Simulation summary

Cu2HgSnTe4 (I-42m) by PET-MAD-S 1.6 (machine-learned potential) -> min. optical phonon freq. at Γ (imag. as negative) 34.87 cm-1
rubidium barium tantalum oxide (RbBa2TaO5) (Immm), -0.8% (010) biaxial strain by r2SCANh -> calculated lowest direct band-gap energy E_dir 4.675 eV
WTiCN (R3m), 7.5 GPa by r2SCAN meta-GGA -> DOS within ~0.2 eV of EF 0.310 states/eV per atom, average band velocity magnitude at EF 6.641 10⁵ m/s
RbNaTl2BrCl3 (Pm) by EV93 -> average electronic part of the relative permittivity 2.999, mean long-wavelength refractive index 1.732